Computed values

P4/nmm BaHfN2(001) on Pm-3m BaZrO3(100) was studied in r2SCAN+rVV10 with HSE06 band edges, where its VBO (BaHfN2 relative to BaZrO3) equals 1.65 eV and its CBO (BaHfN2 relative to BaZrO3) equals -0.887 eV.
Within r2SCAN+rVV10 with HSE06 band edges, an I4/mmm Mn2Au(001) contact on Pmn2_1 Ag3PS4(100), lattice match 2 (remark: this method failed a lab check: a barrier's change between two metals on one substrate) is found to have an electron injection barrier of 1.48 eV and a hole injection barrier of 0.813 eV.
Pnma BaCu2S2(001) on top of P2_1 Te2O5(10-1), lattice match 2 was studied in r2SCAN+rVV10, where its ideal work of separation (W_sep) equals 1.62 J/m^2, its shortest interfacial contact distance equals 2.07 Å and its interface dipole equals -2.31 eV.
Within r2SCAN+rVV10, Pca21 ZrO2(100) on I4/mmm Ba2ZrS4(001) is found to have an ideal work of separation (W_sep) of 0.926 J/m^2, a shortest interfacial contact distance of 2.69 Å and an interface dipole of 1.61 eV.
Within r2SCAN+rVV10 with HSE06 band edges, a vertical PdS2/WSSe heterostructure of monolayers (remark: this method failed a lab check: barrier for holes) is found to have a VBO (WSSe relative to PdS2) of 0.958 eV.
Cmcm VB(010) on P4mm BaTiO3(100) was studied in r2SCAN+rVV10 with HSE06 band edges (remark: this method failed a lab check: a barrier's change between two metals on one substrate), where its electron injection barrier equals 0.291 eV and its hole injection barrier equals 2.99 eV.
Within r²SCAN, the a-Al2O3–LaTl interface (remark: a learned potential made the glass; this method failed a lab check: effective work function on HfO₂) is found to have an effective work function (EWF) of 3.40 eV.
Within r2SCAN+rVV10, Pm-3m LaSn3(111) on P-3m1 PtSe2(0001) is found to have an ideal work of separation (W_sep) of 0.779 J/m^2, a shortest interfacial contact distance of 3.07 Å and a contact potential difference Φ(LaSn3) − Φ(PtSe2) of -1.16 eV.
F-43m BeSe(110) on top of R-3m B(01-12) was studied in r2SCAN+rVV10, where its ideal work of separation (W_sep) equals 1.69 J/m^2, its shortest interfacial contact distance equals 1.80 Å and its interface dipole equals -0.459 eV.
Cmcm CaPtO3(011) on Fm-3m ScN(100) was studied in r2SCAN+rVV10 with HSE06 band edges, where its VBO (CaPtO3 relative to ScN) equals -1.74 eV and its CBO (CaPtO3 relative to ScN) equals 0.447 eV.
Within r2SCAN+rVV10, I4/m Nb5Se4(100) on top of Fm-3m BaF2(110) is found to have a shortest interfacial contact distance of 3.18 Å and an interface dipole of 0.141 eV.
Fm-3m PbS(100) on top of F-43m VFeSb(100) was studied in r2SCAN+rVV10, where its ideal work of separation (W_sep) equals 2.05 J/m^2, its shortest interfacial contact distance equals 2.32 Å and its interface dipole equals -0.220 eV.